Computed values

Ba17CdCr12S36 (barium cadmium chromium sulfide) (P1) / r²SCAN / largest atomic moment 2.80 μB / magnetisation 0.00 T / lead of parallel spins over the best other order -29 meV per magnetic atom